Simulation summary

Compound & Space group & Method & Result \\
\hline
TaFeSi & Pnma & DFT (r2SCAN) & resistivity times mean free path along worst axis 26.0 ×10⁻¹⁶ Ω m² \\
monoclinic MnNi₆Rh₂ & C2/m & DFT (r2SCAN) & states at the Fermi level per eV per atom of its element (Mn 3d) 0.56; states at the Fermi level per eV per atom of its element (Ni 3d) 0.96; states at the Fermi level per eV per atom of its element (Rh 4d) 0.91 \\